At the HISS level, phosphorus substituting for oxygen (P<sub>O</sub>) in monoclinic hafnium oxide [No. 14] (on the O site with 3 Hf neighbours at a mean 2.08 Å, net spin 1 μB at charge +2 and 0 μB at charge +1, in a metastable form at charge +1) (remark: it has rearranged away from the named sites; one charge is never the lowest (negative U); such values missed their lab check) shows a reorganisation energy λ for q = +2, starting at the q = +1 equilibrium geometry of 1.04 eV, a Huang–Rhys factor on the q = +2 potential energy surface, starting from the q = +1 structure of 26, an effective harmonic phonon energy of the q = +2 potential energy curve in the +2/+1 configuration coordinate diagram of 34 meV, a reorganisation energy λ for q = +1, starting at the q = +2 equilibrium geometry of 1.05 eV, a Huang–Rhys factor on the q = +1 potential energy surface, starting from the q = +2 structure of 26 and an effective harmonic phonon energy of the q = +1 potential energy curve in the +2/+1 configuration coordinate diagram of 34 meV.
According to HISS, rhenium substituting for silicon (Re<sub>Si</sub>) in β-silicon nitride (net spin 1 μB at charge -4 and 2 μB at charge -5, in a metastable form at charge -4) (remark: one charge is never the lowest (negative U); a lower electronic state was found; an unsure charge correction; such values missed their lab check) has a reorganisation energy λ for q = -4, starting at the q = -5 equilibrium geometry of 0.64 eV, a Huang–Rhys factor on the q = -4 potential energy surface, starting from the q = -5 structure of 11, an effective harmonic phonon energy of the q = -4 potential energy curve in the -4/-5 configuration coordinate diagram of 48 meV, a reorganisation energy λ for q = -5, starting at the q = -4 equilibrium geometry of 0.65 eV, a Huang–Rhys factor on the q = -5 potential energy surface, starting from the q = -4 structure of 11 and an effective harmonic phonon energy of the q = -5 potential energy curve in the -4/-5 configuration coordinate diagram of 48 meV.
According to HSE06 hybrid DFT, antimony substituting for nitrogen (Sb<sub>N</sub>) in α-gallium nitride (net spin 1 μB at charge +1 and 0 μB at charge 0) (remark: such values missed their lab check) has a reorganisation energy λ for q = +1, starting at the q = 0 equilibrium geometry of 0.47 eV, a Huang–Rhys factor on the q = +1 potential energy surface, starting from the q = 0 structure of 11, an effective harmonic phonon energy of the q = +1 potential energy curve in the +1/0 configuration coordinate diagram of 35 meV, a reorganisation energy λ for q = 0, starting at the q = +1 equilibrium geometry of 0.52 eV, a Huang–Rhys factor on the q = 0 potential energy surface, starting from the q = +1 structure of 11 and an effective harmonic phonon energy of the q = 0 potential energy curve in the +1/0 configuration coordinate diagram of 39 meV.
At the HSE06 hybrid DFT level, interstitial carbon (C<sub>i</sub>) in beta-gallium oxide (net spin 0 μB at charge 0 and 1 μB at charge -1, in a metastable form at charge 0) (remark: a lower electronic state was found; such values missed their lab check) shows a reorganisation energy λ for q = 0, starting at the q = -1 equilibrium geometry of 1.74 eV.
According to r2SCAN meta-GGA, tantalum substituting for silicon (Ta<sub>Si</sub>) in 4H-silicon carbide (on the quasi-cubic site of Si, net spin 0 μB at charge +1 and 1 μB at charge 0) (remark: such values missed their lab check) has a reorganisation energy λ for q = +1, starting at the q = 0 equilibrium geometry of 0.35 eV, a Huang–Rhys factor on the q = +1 potential energy surface, starting from the q = 0 structure of 9.6, an effective harmonic phonon energy of the q = +1 potential energy curve in the +1/0 configuration coordinate diagram of 30 meV, a reorganisation energy λ for q = 0, starting at the q = +1 equilibrium geometry of 0.30 eV, a Huang–Rhys factor on the q = 0 potential energy surface, starting from the q = +1 structure of 8.5 and an effective harmonic phonon energy of the q = 0 potential energy curve in the +1/0 configuration coordinate diagram of 27 meV.
According to HISS, sulfur substituting for oxygen (S<sub>O</sub>) in alpha-alumina (net spin 1 μB at charge +3 and 0 μB at charge +2, in a metastable form at charge +3) (remark: one charge is never the lowest (negative U); such values missed their lab check) has a reorganisation energy λ for q = +3, starting at the q = +2 equilibrium geometry of 1.49 eV, a Huang–Rhys factor on the q = +3 potential energy surface, starting from the q = +2 structure of 31, an effective harmonic phonon energy of the q = +3 potential energy curve in the +3/+2 configuration coordinate diagram of 39 meV, a reorganisation energy λ for q = +2, starting at the q = +3 equilibrium geometry of 2.10 eV, a Huang–Rhys factor on the q = +2 potential energy surface, starting from the q = +3 structure of 41 and an effective harmonic phonon energy of the q = +2 potential energy curve in the +3/+2 configuration coordinate diagram of 45 meV.
At the HISS level, an oxygen–silicon divacancy (V<sub>O</sub>–V<sub>Si</sub>) in α-quartz silica [No. 154] (net spin 0 μB at charge 0 and 1 μB at charge -1, in a metastable form at charge -1) (remark: a lower electronic state was found; such values missed their lab check) shows a reorganisation energy λ for q = 0, starting at the q = -1 equilibrium geometry of 4.26 eV and a reorganisation energy λ for q = -1, starting at the q = 0 equilibrium geometry of 4.76 eV.
At the HISS level, sulfur substituting for oxygen (S<sub>O</sub>) in monoclinic zirconia (on the O site with 3 Zr neighbours at a mean 2.09 Å, net spin 0 μB at charge +2 and 1 μB at charge +1) (remark: it has rearranged away from the named sites; a lower electronic state was found; one charge is never the lowest (negative U); such values missed their lab check) shows a reorganisation energy λ for q = +2, starting at the q = +1 equilibrium geometry of 2.76 eV, a Huang–Rhys factor on the q = +2 potential energy surface, starting from the q = +1 structure of 44, an effective harmonic phonon energy of the q = +2 potential energy curve in the +2/+1 configuration coordinate diagram of 61 meV, a reorganisation energy λ for q = +1, starting at the q = +2 equilibrium geometry of 2.16 eV, a Huang–Rhys factor on the q = +1 potential energy surface, starting from the q = +2 structure of 65 and an effective harmonic phonon energy of the q = +1 potential energy curve in the +2/+1 configuration coordinate diagram of 30 meV.